First-principles data

At the MS2 level, PtAg2CuAl4 (P3m1) (remark: doubtful: it includes the strain energy of another functional's geometry) shows a formation enthalpy of -0.3 eV atom⁻¹.

According to DFT-HSE06, BaSr5O2S4 (Cm) has a formation enthalpy of -2.4 eV atom⁻¹.

At the PET-OMat-S (machine-learned potential) level, BeNa2SnS4 (I-4) shows a formation enthalpy of -0.9 eV atom⁻¹.

According to PET-OMAD-S (machine-learned potential), KRbMg2As2 (P4mm) has a formation enthalpy of -0.7 eV atom⁻¹.

According to DFT-HSE06, MgZn3Se3Te (R3m) has a formation enthalpy of -0.9 eV atom⁻¹.

According to DFT-PBEsol, Al4AsTe3 (I4/mmm) has a formation enthalpy of -0.2 eV atom⁻¹.

According to DFT-PBEsol, Cd2MgSeTe2 (P3m1) has a formation enthalpy of -0.6 eV atom⁻¹.

According to DFT-r2SCAN, RuNiCuAl3 (Amm2) has a formation enthalpy of -0.4 eV atom⁻¹.

At the SevenNet-l3i5 (machine-learned potential) level, Y2ScNiCu2Al3 (Amm2) shows a formation enthalpy of -0.5 eV atom⁻¹.

According to r²SCAN+D3(BJ), As2SnSe5 (P1) has a formation enthalpy of -0.2 eV atom⁻¹.

According to revTPSS, Cd2HgSeTe2 (P3m1) has a formation enthalpy of -0.3 eV atom⁻¹.

At the rev-vdW-DF2 level, Nb2SnSe6 (P-3m1) shows a formation enthalpy of -0.6 eV atom⁻¹.

At the PET-OMat-S (machine-learned potential) level, AuMgBi (R-3m) shows a formation enthalpy of -0.3 eV atom⁻¹.

At the DFT-HSE06 level, GaAlPSb (Pmc21) shows a formation enthalpy of -0.4 eV atom⁻¹.

According to DFT-PBEsol, CsLiTeCl6 (P312) has a formation enthalpy of -1.3 eV atom⁻¹.

At the DFT-PBEsol level, LaAuGa6 (P4/mmm) shows a formation enthalpy of -0.5 eV atom⁻¹.

According to DFT-PBEsol, LaPd2Au (P4/mmm) has a formation enthalpy of -0.7 eV atom⁻¹.

According to DFT-r2SCAN, ScAgAlSn (Pmmm) has a formation enthalpy of -0.4 eV atom⁻¹.

According to DFT-PBEsol, ZnCdHg2Te4 (P-42m) has a formation enthalpy of -0.3 eV atom⁻¹.

At the DFT-PBEsol level, Cr2IrAu5 (I4/mmm) shows a formation enthalpy of 0.2 eV atom⁻¹.

According to PET-OMat-S (machine-learned potential), V6NiPt (Pm-3) has a formation enthalpy of -0.3 eV atom⁻¹.

According to DFT (LDA), CrC2 (P6422) (remark: doubtful: it includes the strain energy of another functional's geometry) has a formation enthalpy of 1.1 eV atom⁻¹.

According to rVV10, Au2SiTe3 (Cmc21) has a formation enthalpy of 0.0 eV atom⁻¹.

According to DFT-HSE06, MnHfF6 (Fm-3m) has a formation enthalpy of -3.6 eV atom⁻¹.

At the DFT-HSE06 level, ScZrNi2 (Amm2) (remark: doubtful: it includes the strain energy of another functional's geometry) shows a formation enthalpy of -0.5 eV atom⁻¹.

At the DFT-HSE06 level, PtPd3 (Cmmm) (remark: doubtful: it includes the strain energy of another functional's geometry) shows a formation enthalpy of 0.0 eV atom⁻¹.

According to SevenNet-0 (machine-learned potential), VPd2Al (Fm-3m) (remark: not the ground state) has a formation enthalpy of -0.5 eV atom⁻¹.

At the DFT-r2SCAN level, TiCu2Al (P4mm) shows a formation enthalpy of -0.2 eV atom⁻¹.

At the DFT-PBEsol level, Na2PbSe2O8 (R-3m) shows a formation enthalpy of -1.2 eV atom⁻¹.

According to DFT-PBEsol, KNbF6 (Fm-3m) has a formation enthalpy of -3.2 eV atom⁻¹.

According to vdW-DF3-opt2, CsBaHgSb (F-43m) has a formation enthalpy of -0.7 eV atom⁻¹.

Experiment gives CaMgC2O6 (R-3) a formation enthalpy of -556 kcal/mol, or -2.41 eV/atom (298 K). At the DFT-HSE06 level, dolomite CaMgC2O6 shows a formation enthalpy of -2.3 eV atom⁻¹.